Simulation summary

With PBEsol on r²SCAN+rVV10 geometries, we obtain for a free-standing ZrO2 slab (parent phase: polar orthorhombic Pca21, orientation: (100), cation layers: 6) (polar axis c, with 2 H2O taken up on each face per 26 Å² cell) (remark: not checked against measurements; sensitive to the arrangement of H) an absolute value of the vacuum-level discontinuity across the film of 0.00 eV.
With LDA on r²SCAN+rVV10 geometries, we obtain for a free-standing (-101) film of 8 cation layers cut from monoclinic (P21/c) HfO2 (with 5 H2O taken up on each face per 35 Å² cell) (remark: not checked against measurements; some molecules are loosely bound and turn easily; sensitive to the arrangement of H) an absolute value of the vacuum-level discontinuity across the film of 0.16 eV.